1. single W adatom on the W/Cu(111) surface alloy with 25% W in the top layer: r2SCAN+rVV10 (remark: not checked against measurements; the adatom is metastable, as it's lower once it enters or rearranges the surface; it may sink or react before it hops; the adatom is partly embedded, or the surface buckles under it; the added element's arrangement is assumed) hopping diffusion barrier in the easiest direction 0.469 eV, barrier for exchange with a surface atom 0.774 eV
2. isolated Re adatom on Rh(111): RPBE (remark: the same calculation in r2SCAN+rVV10 missed its lab check on barriers) hopping diffusion barrier in the easiest direction 0.445 eV